Formula & Symmetry & Case & Functional & Remark & Si–Si distance for the most elongated Si–Si neighbor pair under 42% shear strain [Å] & Si–Si distance for the most elongated Si–Si neighbor pair under 45.5% shear strain [Å] & Si–Si distance for the most elongated Si–Si neighbor pair under 49% shear strain [Å] & Si–Si distance for the most elongated Si–Si neighbor pair under 50.5% shear strain [Å] & Si–Si distance for the most elongated Si–Si neighbor pair under 52.5% shear strain [Å] & Si–Si distance for the most elongated Si–Si neighbor pair under 56% shear strain [Å] \\
\hline
CoSi2 & Fm-3m & fluorite-type structure, in shear on (110) along [1-10], other stresses relaxed & r2SCAN meta-GGA & past the first instability in r2SCAN & 3.401 & 3.471 & 3.538 & 3.571 & 3.611 & 3.684 \\